Computed values

r²SCAN gives Y₂RuAl (P4/mmm, tetragonal) a permittivity at 633 nm (ε1) of 1.3 and a permittivity at 633 nm (ε2) of 21.
r2SCAN+rVV10 gives Y₄ScTe₅ (I4/m, tetragonal) a permittivity at 633 nm (ε1) of -1.7 and a permittivity at 633 nm (ε2) of 3.2.
r²SCAN predicts that Pt7Zn (Fm-3m) has a permittivity at 633 nm (ε1) of -21 and a permittivity at 633 nm (ε2) of 16.
r²SCAN predicts that Nb4C3As (P63/mmc) has a permittivity at 633 nm (ε1) of -6.4 and a permittivity at 633 nm (ε2) of 33.